With hybrid DFT (HSE06), we obtain for orthorhombic SbAsSe₃ in No. 62 a mean intralayer hole effective mass with the HSE06 hybrid functional of 0.52 m_0.